{"formula": "PdSeS", "sg": "C2/m", "xc": "r2SCAN+rVV10", "mass density [g/cm3]": 6.23, "energy above the convex hull of competing phases [meV atom⁻¹]": 42, "cohesive energy Ec [eV atom⁻¹]": 3.70, "total DOS at the Fermi energy [per eV per atom]": 0.09}
{"formula": "Ti₄Co₇Si₃", "sg": "R-3", "xc": "r²SCAN", "largest local moment [μB]": 1.23, "saturation magnetic polarisation Js [T]": 0.49, "magnitude of the spin polarization at the Fermi level [%]": 100, "energy gain of the FM state over the most stable alternative spin configuration [meV per magnetic atom]": 144}
{"formula": "CsLa₂I₅", "sg": "C2/m", "xc": "r2SCAN+rVV10", "magnetic moment per atom [μB/atom]": 0.00}
{"formula": "Ba₂OIBr", "sg": "Ima2", "xc": "r2SCAN+rVV10", "ΔEf [eV atom⁻¹]": -2.62}
{"formula": "LiLaTc₂O₆", "sg": "R32", "xc": "r²SCAN", "ΔEf [eV atom⁻¹]": -2.29}
{"formula": "ZrCl₂ (zirconium dichloride)", "sg": "P3m1", "xc": "r2SCAN+rVV10", "mass density [g/cm3]": 4.23, "energy above the convex hull of competing phases [meV atom⁻¹]": 116, "cohesive energy Ec [eV atom⁻¹]": 4.79, "total DOS at the Fermi energy [per eV per atom]": 0.27}
{"formula": "LaCo₄Ni₅Zn₄", "sg": "I4/mcm", "xc": "r²SCAN", "remark": "the magnetic order is undecided", "largest local moment [μB]": 1.80, "saturation magnetic polarisation Js [T]": 0.47, "magnitude of the spin polarization at the Fermi level [%]": 47, "energy gain of the FM state over the most stable alternative spin configuration [meV per magnetic atom]": 2.1}
{"formula": "kesterite Cu2ZnSiS4", "sg": "I-4", "xc": "HSE", "ΔEf [eV atom⁻¹]": -0.70}
{"formula": "BeVO2(AsO4)", "sg": "P1", "xc": "r²SCAN", "mass density [g/cm3]": 3.25, "energy above the convex hull of competing phases [meV atom⁻¹]": 3, "cohesive energy Ec [eV atom⁻¹]": 5.28}
{"formula": "Co₄H", "sg": "Ibam", "xc": "r²SCAN", "largest local moment [μB]": 1.99, "saturation magnetic polarisation Js [T]": 1.78, "magnitude of the spin polarization at the Fermi level [%]": 65, "energy gain of the FM state over the most stable alternative spin configuration [meV per magnetic atom]": 31}
{"formula": "ordered Na₀.₅Li₀.₅BeN", "sg": "P2₁", "xc": "r2SCAN+rVV10", "incompressibility [GPa]": 79}
{"formula": "K₃Nb₃O₆(BO₃)₂", "sg": "P31m", "xc": "GGA-PBE", "calculated Eg^dir [eV]": 2.64}
{"formula": "Sc₄(SO₄)₅(S₂O₃)", "sg": "P1", "xc": "r²SCAN", "ΔEf [eV atom⁻¹]": -2.15}
{"formula": "TlLu₂CuS₄", "sg": "R3m", "xc": "HSE", "calculated Eg^dir [eV]": 2.93}
{"formula": "RbBiHf₂O₆", "sg": "R3", "xc": "HSEsol", "ΔEf [eV atom⁻¹]": -2.75}
{"formula": "BaCaPb", "sg": "P-62m", "xc": "r²SCAN", "magnetic moment per atom [μB/atom]": 0.00}